{"formula": "alpha-GeTe", "case": "Li interstitial", "xc": "HSE06 + a hydrogenic model with r2SCAN's band mass", "remark": "a lower state may be missing; spin-orbit coupling matters here, and is left out; this method missed its lab check", "E(+1/0) - E_VBM [eV]": 0.73, "donor ionization energy (+1/0) [eV]": 0.00}
{"formula": "gaseous MoCp(CO)⁺", "case": "triplet, cation of: carbonyl(cyclopentadienyl)molybdenum", "xc": "ωB97X-D3(BJ)", "min. Mo-C distance (centre to ligand) [Å]": 2.058, "longest Mo(center)–C(ligand) distance [Å]": 2.320, "C–Mo–Cp bond angle [degrees]": 114}
{"formula": "Si(100)-(2×1), with one H on each dimer atom", "case": "etch step H2O2(g) → H2O (near the surface, with no covalent bond to it) + O (on the site's own Si and its neighbour Si), with the surface's Si-Si parted (the first reaction of H2O2 near the Si-Si back bond of (*O)(*Si)(*SiH)SiH; O inserted in one of its back bonds), 1.18 nm² cell", "xc": "HSE06-D3(BJ)//r2SCAN+rVV10 with a CCSD(T) cluster correction", "remark": "r2SCAN+rVV10 missed its lab check on barriers; another bond may react more easily", "activation energy from the adsorbed state [eV]": 0.93, "energy of the TS referenced to the separated reactants [eV]": 0.61, "transition-state energy relative to the final state, E_TS − E_FS [eV]": 6.57, "overall energy barrier (largest energy rise from any state to any later state) [eV]": 0.93}
{"formula": "La4C2Br5", "sg": "Immm", "case": "axes a < b < c", "xc": "r2SCAN", "remark": "without dispersion, so weakly bound layers or chains may lie too far apart", "a [Å]": 4.034, "lattice parameter b [Å]": 8.337, "lattice parameter c [Å]": 18.371}
{"formula": "H_i point defect near the interface of a-Al2O3 on a-In3GaZn2O8", "case": "2.3 Å into the amorphous Al2O3 from interface 1, bonded to 1 O at charge +1, bonded to 1 Ga + 1 In at charge -1, Fermi level at the VBM of amorphous In3GaZn2O8, against H2 molecules", "xc": "HISS", "remark": "one site in one model; not checked against measurements", "E_f (q = +1) [eV]": -3.46}
{"formula": "amorphous In-Ga-Zn oxide (In:Ga:Zn = 2:1:1)", "case": "O atom (neighbours Zn at 1.93 Å (which has 4 O), In at 2.13 Å (5 O), In at 2.22 Å (6 O), In at 2.61 Å (5 O); 2.62 Å from the defect) at an O vacancy (charge +1; the missing O was bonded to 2 In and 2 Zn; nearest metals Zn at 1.8 Å, Zn at 1.9 Å, In at 2.0 Å, In at 2.4 Å and Ga at 3.7 Å)", "xc": "HSE06 on r2SCAN geometries", "remark": "a learned potential made the glass; it may ionize in a larger cell; this form is never the stable one in HSE06", "s contribution to the local spin moment in the PAW sphere [electrons]": 0.011, "p component of the local spin magnetization in the PAW sphere [electrons]": 0.059}
{"formula": "alpha-Al2O3", "case": "N dopant on an O site, charge -1, C2 symmetry, local vibrational mode: the only one", "xc": "RPBE at r2SCAN's lattice", "remark": "its lab check passed, but had no case like this", "harm. freq. [cm^-1]": 946}
{"formula": "ferroelectric orthorhombic ZrO2", "case": "Cu interstitial", "xc": "DD-RSH-CAM", "shortest Cu–O separation, defect charge +3 [Å]": 1.78, "shortest Cu–O separation, defect charge +2 [Å]": 1.87, "shortest Cu–O separation, defect charge +1 [Å]": 1.91, "shortest Cu–O separation, defect charge -1 [Å]": 2.02}
{"formula": "silanol-terminated SiO2 (α-cristobalite, (101) face) with 4.9 single ≡Si–OH sites per nm²", "case": "Hf atom (in C2H5Cl2HfO2; bonded to 2 O and 2 Cl, and to 2 O of the surface) of the adsorbed product of the step O-HfCl3* + glycol → O-HfCl2(OCH2CH2OH)* + HCl (earlier: HfCl4 binds at O-H and loses Cl as HCl), coverage 0.61 per nm²", "xc": "HSE06 ΔSCF on r2SCAN+rVV10 geometries", "remark": "its lab check passed, but had no case like this; its calibration, in a metal, may not carry over; the product may have lower forms; less sure for a transition metal in a compound", "Hf 4f7/2 BE (vs. E_vac of the adsorbate-free surface, one-point calibration to experiment) [eV]": 22.97}
{"formula": "wurtzite GaN", "sg": "P6_3mc", "case": "defect pair of an O dopant on a N site and a Ga vacancy, charge -1, spin 1/2, about C1 symmetry, nucleus: Ga with 4 N at 1.95 to 1.96 Å, 3.49 Å from the atom with the most spin", "xc": "DD-PBE0 on HSE06 geometries", "remark": "the isotropic part lacks core polarization", "Fermi contact term for ⁶⁹Ga [MHz]": -7.49, "⁶⁹Ga anisotropic hyperfine parameter b (A∥ = a + 2b) [MHz]": 0.46}
{"formula": "H adatom on the Ru(10-15) surface with an initial O areal density of 8.9 nm⁻²", "case": "1.35 nm² cell", "xc": "optB88-vdW//rev-vdW-DF2", "remark": "the same calculation in rev-vdW-DF2 missed its lab check on clean surfaces; the search may have missed a lower arrangement of the layer", "E_form (ref. H2(g)) [eV]": -0.10, "ΔΔE_ads vs. clean surface (positive = weaker binding) [eV]": 0.50}
{"formula": "free-standing defect-free graphene with one Ru adatom, at 4% biaxial tensile strain", "xc": "rev-vdW-DF2 on r2SCAN+rVV10 geometries", "remark": "the same calculation in r2SCAN+rVV10 missed its lab check", "E_ads at the most favorable site, referenced to the isolated atom, positive for binding [eV]": 2.31, "E_TS − E_free atom for penetration through the sheet [eV]": 3.94}
{"formula": "the gas-phase reaction WOCl2 → WOCl + Cl", "xc": "RPBE//PBE0-D3(BJ)", "remark": "a ground state's spin is unsure", "298 K enthalpy of reaction [kJ mol⁻¹]": 431.7}
{"formula": "gaseous Mg(O2CH)2", "case": "name: bis(formato)magnesium", "xc": "binary-encounter-Bethe (BEB) theory on Hartree-Fock orbitals with an ωB97M-V threshold", "remark": "not checked against measurements", "peak total electron-impact ionisation cross-section [Å²]": 10.3, "electron kinetic energy at the ionisation cross-section peak (E_peak) [eV]": 96}
{"formula": "4H-SiC", "case": "defect pair of an As dopant on a Si site and a N dopant on a C site, 4H polytype, charge +1, spin 1/2, on the hexagonal site of C and the quasi-cubic site of Si, about Cs symmetry, nucleus: As with 3 C at 1.92 Å, part of the defect and with the most spin", "xc": "DD-PBE0 on HSE06 geometries", "C_Q(⁷⁵As) [MHz]": -23.3, "integrated spin magnetization in the atom's Voronoi volume [electrons]": 0.372}
{"formula": "the reaction Al(CH3CH(CH2)CH3)2(N(CH3)2)* → Al(CH3CH(CH2)CH3)(N(CH3)2)* + CH3CH(CH2)CH3* on Al-terminated γ-TiAl(110)", "xc": "harmonic transition-state theory on RPBE//rev-vdW-DF2", "log10(k_f/s⁻¹) at 200 °C": 11.3, "log10(k_f/s⁻¹) at 300 °C": 11.5, "log10(k_f/s⁻¹) at 400 °C": 11.7, "log₁₀(k_−1/s⁻¹), reverse step, per site with θ = 1 for each reacting adsorbate, T = 300 °C": 5.1, "base-10 logarithm of the reactive sticking coefficient at 300 °C": -6.8}
{"formula": "ordered Ge0.25Si0.75", "sg": "P-4m2", "case": "Cu dopant on a Si site, an ordered alloy, on the 2g site with 2 Si + 2 Ge neighbours at a mean 2.38 Å", "xc": "DD-RSH-CAM", "remark": "may be too deep; less sure for a partly filled d or f shell; this method missed its lab check", "acceptor ionization energy (0/−1) [eV]": 0.48, "E_CBM - E(0/−1) [eV]": 0.42}
{"formula": "bare bixbyite In2O3(111)", "case": "reaction In(HCOO)* + HCOOH(g) → In(HCOO)2* + H* (on O) at a top In atom (originally bonded to 5 O), 1.78 nm² cell", "xc": "rev-vdW-DF2//r2SCAN+rVV10", "remark": "not checked against measurements; a state may be metastable", "reaction energy of the ligand's uptake [eV]": -1.11}
{"formula": "ZnGaInO4", "sg": "P2/m", "case": "defect pair of an Al dopant on a Ga site and interstitial O, Ga and Zn ordered in rows, charge +2, C1 symmetry, local vibrational mode: the 2nd highest of 5", "xc": "HSE06 at r2SCAN's lattice", "remark": "its lab check passed, but had no case like this", "harm. freq. [cm^-1]": 778}
{"formula": "interstitial H near the interface of amorphous HfO2 on amorphous InGa3Zn2O8", "case": "1.2 Å into the amorphous InGa3Zn2O8 from interface 2, bonded to 1 O at charge +1, bonded to 2 Zn at charge -1", "xc": "r2SCAN", "remark": "one site in one model; shallow levels aren't counted", "stable defect charge from VBM to CBM of amorphous InGa3Zn2O8 [e]": 1}
{"formula": "H2S adsorbed on hydroxylated β-Ga2O3(010), with 5.8 terminal OH and 5.8 bridging OH per nm²", "case": "coverage 0.73 per nm², intact", "xc": "RPBE-D3//r2SCAN+rVV10", "remark": "not checked against measurements", "E_slab+ads − E_slab − E_ads,free [eV]": -0.52}
{"formula": "β-Si3N4", "sg": "P63/m", "case": "C on Si's site, charge -1, spin 1/2, about C1 symmetry, nucleus: Si with 4 N at 1.72 to 1.74 Å, 2.52 Å from the atom with the most spin", "xc": "HSE06", "remark": "this charge is never the stable one", "integrated spin magnetization in the atom's Voronoi volume [electrons]": 0.034, "atomic s spin population ρ_s (PAW sphere) [electrons]": 0.007, "integrated p spin density inside the atomic PAW sphere [electrons]": 0.009, "d-projected spin magnetization within the atom's PAW sphere [electrons]": 0.007}
{"formula": "CoSi2", "sg": "Fm-3m", "case": "fluorite-type structure, in shear on (001) along [110], other stresses relaxed", "xc": "r2SCAN", "remark": "the structure may change to another form before the highest stress; past the first instability in r2SCAN", "E_strain at shear strain γ = 14.9% [meV/atom]": 75.8, "E_strain at shear strain γ = 15.8% [meV/atom]": 82.9, "E_strain at shear strain γ = 17.5% [meV/atom]": 98.6, "E_strain at shear strain γ = 21% [meV/atom]": 138.6, "E_strain at shear strain γ = 24.5% [meV/atom]": 189.7, "E_strain at shear strain γ = 28% [meV/atom]": 250.8}
{"formula": "gaseous Y(NH2)", "case": "name: amidoyttrium", "xc": "binary-encounter-Bethe (BEB) theory on Hartree-Fock orbitals with an ωB97M-V threshold", "remark": "not checked against measurements; Hartree-Fock's electronic state may differ from DFT's", "total EI cross section (50 eV) [Å²]": 9.08, "total EI cross section (70 eV) [Å²]": 8.77, "total EI cross section (100 eV) [Å²]": 8.02, "total EI cross section (200 eV) [Å²]": 5.95, "total EI cross section (500 eV) [Å²]": 3.36, "total EI cross section (1000 eV) [Å²]": 2.01}
{"formula": "Si2N2O", "sg": "Cmc2_1", "case": "nitrogen–silicon divacancy, charge +1, spin 1, about C1 symmetry, nucleus: O with 2 Si at 1.61 to 1.65 Å, 6.53 Å from the atom with the most spin", "xc": "HSE06", "integrated p spin density inside the atomic PAW sphere [electrons]": 0.014}
{"formula": "atomic H adsorbed on Co/Si-terminated CoSi(100) precovered with 16.2 Si per nm²", "case": "1.17 nm² cell", "xc": "rev-vdW-DF2", "remark": "the surface itself rearranges; the layer rearranges into a lower form than its reference; the layer is metastable", "shortest H–Si bond length between adsorbate and surface [Å]": 1.50}
{"formula": "free pair of neutral scandium and gallium atoms", "case": "lowest electronic state found", "xc": "scalar-relativistic r2SCAN", "energy of the highest occupied orbital at an internuclear distance of 1.8 Å [eV]": -3.79, "energy of the highest occupied orbital at an internuclear distance of 2 Å [eV]": -3.55, "energy of the highest occupied orbital at an internuclear distance of 2.2 Å [eV]": -3.51, "energy of the highest occupied orbital at an internuclear distance of 2.4 Å [eV]": -3.94}
{"formula": "gas-phase reaction TaCl(OiPr)4 → Ta(OiPr)4 + Cl", "xc": "a collision-limit estimate on PBE0-D3(BJ)", "remark": "not checked against measurements", "upper-limit estimate of log10(k_∞ / s⁻¹) at T = 200 °C": -33.2, "upper-limit estimate of log10(k_∞ / s⁻¹) at T = 300 °C": -24.4, "upper-limit estimate of log10(k_∞ / s⁻¹) at T = 400 °C": -18.3}
{"formula": "amorphous oxide with a metal composition of In:Ga:Zn = 2:1:2", "case": "O atom (bonded to 2 Ga and 1 Zn at 1.79 to 1.98 Å), defect-free, quenched sample 3", "xc": "LAK on r2SCAN geometries", "remark": "such values missed their lab check; a learned potential made the glass", "electric quadrupole coupling constant C_Q of the O-17 nucleus [MHz]": 2.63}
{"formula": "gaseous RhH(CO)3", "case": "name: tricarbonylhydridorhodium", "xc": "binary-encounter-Bethe (BEB) theory on Hartree-Fock orbitals with an ωB97M-V threshold", "remark": "not checked against measurements; Hartree-Fock's electronic state may differ from DFT's", "total EI cross section (10 eV) [Å²]": 0.202, "total EI cross section (12 eV) [Å²]": 0.581, "total EI cross section (15 eV) [Å²]": 1.71, "total EI cross section (20 eV) [Å²]": 3.67, "total EI cross section (30 eV) [Å²]": 7.72, "total EI cross section (50 eV) [Å²]": 11.6}
{"formula": "amorphous oxide with a metal composition of In:Ga:Zn = 2:2:1", "case": "In atom (neighbours O at 2.13, 2.16, 2.26, 2.41 and 2.44 Å; H at 1.89 Å; nearest metal In at 3.25 Å; 1.89 Å from the defect) at interstitial H (charge -1; as H on metal; nearest metals In at 1.9 Å, In at 2.0 Å, Zn at 2.5 Å, Ga at 2.7 Å and Zn at 3.1 Å)", "xc": "HSE06 ΔSCF on r2SCAN geometries", "remark": "not checked against measurements; a learned potential made the glass; usually not the lowest form at this charge; includes a lasting rearrangement of the glass; without the cell's charged background, about 0.2 eV higher per unit of positive charge", "ΔE_B(In 3d) with respect to the pristine-film In average [eV]": 0.44}
{"formula": "the aqueous cleavage of the Si-Si bond of SiH-Si at a corner of a ten-atom cage cut from silicon and capped with H, as on a (111) face (a cluster model of silicon) by water", "case": "3 further explicit waters, in pure water, associative path", "xc": "PBE0-D3(BJ)/SMD//B3LYP-D4", "remark": "this method missed its lab check; in ωB97M-V/SMD it lies below a neighboring minimum, so is no barrier from that side", "Gibbs free energy of the first transition state (Si-O bond formation and 2 H transfers) relative to the separated reactants at 25 °C [kJ mol⁻¹]": 108.5, "Gibbs free energy of TS3 (2 H transfers) relative to the separated reactants at 25 °C [kJ mol⁻¹]": 121.5}